Computed values

At the LAK on r2SCAN geometries level, an In atom (bonded to 6 O and 1 H; to 5 O without the defect; 2.39 Å from the defect) at an O vacancy holding one H (charge -1; as H on metal; the missing O was bonded to 2 In and 1 Zn; nearest metals In at 1.6 Å, In at 1.8 Å, Zn at 2.2 Å, Zn at 2.6 Å and In at 3.4 Å) in InGaZnO4 in a low-density amorphous state at 5.24 g/cm³ (remark: such values missed their lab check, which had only other elements; a learned potential made the glass; metals trap two of the electrons, and in HSE06 such forms are almost never as stable as charge +1) shows a C_Q(¹¹⁵In) of -229 MHz.

According to r2SCAN+rVV10, a single CO2 molecule interacting with a perfect freestanding hexagonal SiO2 bilayer (at the TS for diffusion through the layer) has an average in-plane displacement of the opening's nearest atoms away from the guest of 0.03 angstrom, a maximal single-atom displacement in the host sheet of 0.08 angstrom, a strain energy of the sheet of 0.09 eV and a magnetic moment from the integrated net spin density of 0.00 μ_B.

According to r2SCAN molecular dynamics, a struck O lattice atom in hafnium dioxide (monoclinic baddeleyite, a < b < c, β = 99°, PKA coordinated by 4 Hf, 192-atom supercell at 0 K, recoil direction about 3° from [010] and 48° from the direction to a bonded neighbor, impact parameter 0.4 Å to the O atom 2.7 Å ahead, single trajectory at a PKA energy of 24.8 eV) (remark: may be off, as a trajectory didn't conserve energy well) has a kinetic energy of the primary knock-on atom at 2.6 fs of 23.37 eV, a kinetic energy of the primary knock-on atom at 3.91 fs of 21.63 eV, a kinetic energy of the primary knock-on atom at 5.92 fs of 17.91 eV, a kinetic energy of the primary knock-on atom at 8.84 fs of 12.37 eV, a kinetic energy of the primary knock-on atom at 12.27 fs of 8.84 eV and a kinetic energy of the primary knock-on atom at 18.71 fs of 4.58 eV.

According to rev-vdW-DF2, decomposition of adsorbed CHNH2 to adsorbed NH2 and adsorbed CH on the Mo(111) surface (remark: this method missed its lab check) has an E_TS − E_IS, with the adsorbed reactant as initial state of 0.48 eV.